gas-phase formation of ScH2Cl and HCl from ScHCl2 and H2 by protonolysis by ωB97X-D3(BJ) => Sc-H bond length in the first product (bond formed by the reaction) 1.81 Å, Mayer's bond order for the new scandium-hydrogen bond in the first-listed product 0.96, partial atomic charge (Hirshfeld) on Sc in product 1 0.72 e, d(H–Cl) of the new bond in the second product 1.28 Å, Mayer bond order of the new H-Cl bond in the second product 0.99